DFT results

Calculations on Sc2Zr2O7 in C2/m with DFT-HSE06 yield a calculated direct gap E<sub>g</sub>^dir of 5.97 eV and a bandgap calculated with spin–orbit coupling (SOC) of 5.95 eV.